DFT results

an O vacancy with added H near the interface of amorphous SiO2 on amorphous InGaZnO4, 1.6 Å into the amorphous SiO2 from interface 1 by r2SCAN meta-GGA (remark: one site in one model; the passivant doesn't stay bonded at the defect; an unsure charge correction; not checked against measurements) -> reaction energy of passivation with H2 as the atomic reservoir, EF at midgap of amorphous InGaZnO4 (negative if exothermic) -0.73 eV